First-principles data

Task: estimate the rev-vdW-DF2 result for Al(CH3CH(CH2)CH3)F* → AlF* + CH3CH(CH2)CH3* on the Al/Ir-terminated IrAl(110) surface.
Answer: r(Al···C) of the scissile bond in the transition structure 2.67 Å, abs(ν_imag) at the TS, rigid slab 144 cm-1, Bader charge on the adsorbate in the transition state (net) 0.56 e and zero-point vibrational energy correction to the forward reaction barrier -0.10 eV

Task: estimate the rev-vdW-DF2 result for the reaction Al(C2H5)3* → Al(C2H5)2* + C2H5* on Al/Ni-terminated NiAl(110) precovered with 6.4 CO per nm² (supercell area of 0.94 nm²) (remark: the saddle has no imaginary mode on a rigid slab).
Answer: r(Al···C) of the scissile bond in the transition structure 2.94 Å, Bader charge on the adsorbate in the transition state (net) 0.30 e and zero-point vibrational energy correction to the forward reaction barrier 0.05 eV

Q: What does rev-vdW-DF2 give for the surface reaction Al(C2H5)Cl(a) → AlCl(a) + C2H5(a) over Al-terminated TiAl(110) (γ phase)?
A: The r(Al···C) of the scissile bond in the transition structure is 2.60 Å, the abs(ν_imag) at the TS, rigid slab is 57 cm-1, the Bader charge on the adsorbate in the transition state (net) is -0.95 e and the zero-point vibrational energy correction to the forward reaction barrier is -0.02 eV.

Q: What does rev-vdW-DF2 give for the reaction Al(CH3CH(CH2)CH3)2(Cp)* → Al(CH3CH(CH2)CH3)(Cp)* + CH3CH(CH2)CH3* on Al-terminated θ-CuAl2(001)?
A: The r(Al···C) of the scissile bond in the transition structure is 2.58 Å, the abs(ν_imag) at the TS, rigid slab is 53 cm-1, the Bader charge on the adsorbate in the transition state (net) is -1.23 e and the zero-point vibrational energy correction to the forward reaction barrier is 0.03 eV.

Q: What does rev-vdW-DF2 give for the reaction Al(C2H5)(acac)* → Al(C2H5)* + acac* on Al/Sc-terminated Al3Sc(111) (acac: acetylacetonate) (remark: the saddle has no imaginary mode on a rigid slab)?
A: The r(Al···C) of the scissile bond in the transition structure is 3.34 Å and the zero-point vibrational energy correction to the forward reaction barrier is -0.05 eV.

Q: What does rev-vdW-DF2 give for the reaction AlH2(Cp)* → AlH2* + (Cp)* on Al-terminated RuAl(100)?
A: The r(Al···C) of the scissile bond in the transition structure is 2.74 Å, the abs(ν_imag) at the TS, rigid slab is 55 cm-1, the Bader charge on the adsorbate in the transition state (net) is -0.96 e and the zero-point vibrational energy correction to the forward reaction barrier is -0.08 eV.

Task: estimate the rev-vdW-DF2 result for the dissociation of Al(Me-amd)(C2H5)* into Al(Me-amd)* and C2H5* on Al/Rh-terminated RhAl(110) (Me-amd: N,N'-dimethylacetamidinate).
Answer: r(Al···C) of the scissile bond in the transition structure 2.74 Å, abs(ν_imag) at the TS, rigid slab 135 cm-1, Bader charge on the adsorbate in the transition state (net) 0.39 e and zero-point vibrational energy correction to the forward reaction barrier -0.06 eV